We ran GGA-PBEsol on ordered Si0.875Ge0.125 (#215) and found that its mean atomic volume is 20.4 Å3/atom.

We ran GGA-PBE on Li1 Na1 Nb1 O2 (#156) and found that its mean atomic volume is 12.9 Å3/atom.